First-principles data

Within rev-vdW-DF2, SnCuO2 (P4mm) is found to have a mean Fermi velocity of 3.664 10⁵ m/s.

PtAg3 (Pm-3m) was studied in DFT-r2SCAN, where its mean Fermi velocity equals 9.363 10⁵ m/s.

Within r²SCAN+rVV10, NbAlN2 (R-3m) (remark: doubtful) is found to have a mean Fermi velocity of 4.924 10⁵ m/s.

Within WC, B2 AlCo (remark: doubtful) is found to have a mean Fermi velocity of 3.053 10⁵ m/s.

Within DFT-PBEsol, Mo2Nb (P-3m1) (remark: doubtful) is found to have a mean Fermi velocity of 7.576 10⁵ m/s.

Within rev-vdW-DF2, ordered TiSe0.5S0.5 (Imm2) (remark: doubtful) is found to have a mean Fermi velocity of 2.497 10⁵ m/s.

Within DFT-PBE, NiCu3 (Pm-3m) (remark: doubtful) is found to have a mean Fermi velocity of 4.764 10⁵ m/s.

Within optB86b-vdW, VTaP2 (Imm2) is found to have a mean Fermi velocity of 2.555 10⁵ m/s.

Within DFT (LDA), GaAgO2 (P3m1) is found to have a mean Fermi velocity of 1.348 10⁵ m/s.

L11 CuNi was studied in RPBE, where its mean Fermi velocity equals 3.535 10⁵ m/s.

Within DFT-r2SCAN, ZrN (P63/mmc) (remark: doubtful) is found to have a mean Fermi velocity of 4.746 10⁵ m/s.

NbTaAsP (Imm2) was studied in DFT-PBE (remark: doubtful), where its mean Fermi velocity equals 3.284 10⁵ m/s.